Ru(0001) (clean surface), surface Ru atom (bonded to 9 Ru, and to N of the adsorbate; 0.1 Å above the adsorbate-free surface's top heavy atom; one of 2 alike) beside the adsorbed product of the step Ti(NMe2)4 → Ti(NMe2)3* + NMe2*, coverage 0.99 per nm² by RPBE ΔSCF on r²SCAN+rVV10 geometries (remark: its lab check passed, but had no case like this; the product may have lower forms) → Ru 3d5/2 core-level binding energy relative to EF (calibrated against one experimental peak) 279.76 eV, ΔEB(Ru 3d5/2) relative to the substrate line -0.23 eV